Task: estimate the r²SCAN+rVV10 result for Li4Zn2InSbS8 [P2].
Answer: formation energy -0.99 eV/atom

Q: What does r²SCAN+rVV10 give for Ba2MgS3 [Pnma, orthorhombic]?
A: The formation energy is -2.20 eV/atom.

Q: What does r2SCAN meta-GGA give for Ca2NiTeO6 [P21/c]?
A: The formation energy is -2.15 eV/atom.

Task: estimate the r²SCAN+rVV10 result for Ti2CCl2 [R-3m].
Answer: formation energy -1.66 eV/atom

Q: What does r²SCAN+U give for Fe12(BO3)(CO3)11 [P1, triclinic]?
A: The formation energy is -1.65 eV/atom.

Q: What does r²SCAN+rVV10 give for AgMgAlTe3 [C222_1, orthorhombic]?
A: The formation energy is -0.60 eV/atom.

Task: estimate the r²SCAN+rVV10 result for Ce3Ni3Sb4 [I-43d, cubic].
Answer: formation energy -0.95 eV/atom

Q: What does r2SCAN meta-GGA give for Zr3Co [Pnma, orthorhombic]?
A: The formation energy is -0.12 eV/atom.

Q: What does r2SCAN meta-GGA give for Zn8Ti12N9 [P-3, trigonal]?
A: The formation energy is -1.23 eV/atom.

Q: What does r2SCAN meta-GGA give for Cu2CdGeSeS3 [Cm, monoclinic]?
A: The formation energy is -0.49 eV/atom.

Task: estimate the r²SCAN+U+rVV10 result for CuTcO4 [P-43m, cubic].
Answer: formation energy -1.30 eV/atom

Q: What does r2SCAN meta-GGA give for CsSc2Te2 [I4/mmm, tetragonal]?
A: The formation energy is -1.12 eV/atom.